Formula & Case & Theory & Remark & Shortest bond length O-Al [Å] & Longest bond length O-Al [Å] & Bond length O-Zr (to the adsorbate) [Å] \\
\hline
amorphous Al2O3 with 7.2 OH per nm² & surface O atom (bonded to 2 Al, and to Zr of the adsorbate; 0.7 Å below the adsorbate-free surface's top heavy atom) beside reacted Zr(NMe2)4 (turned into C8H25N4Zr (with H from the slab, on O)), coverage 0.45 per nm² & r2SCAN+rVV10 & one small patch, and a learned potential made the glass; the surface is metastable, as it has a lower form; other products may be lower & 1.80 & 1.85 & 2.16 \\